Calculations on Ni9Ga3BC2 (P-3m1) with DFT-r2SCAN yield an E_form of -0.1 eV per atom.

Calculations on Ag2 Ga2 Zn3 (C2/m) with DFT (LDA) (remark: doubtful: it includes the strain energy of another functional's geometry) yield an E_form of 0.0 eV per atom.

With PET-MAD-S 1.6 (machine-learned potential), we obtain for Be1 Te4 Zn3 (P-43m) an E_form of -0.6 eV per atom.

With PET-OMat-S (machine-learned potential), we obtain for B1 C1 Fe3 Ho1 (P63/mmc) an E_form of -0.2 eV per atom.